| crystal | space group | theory | volume per atom [Å3/atom] |
|---|---|---|---|
| BaSrTi2O6 | P4mm | DFT-PBE | 13 |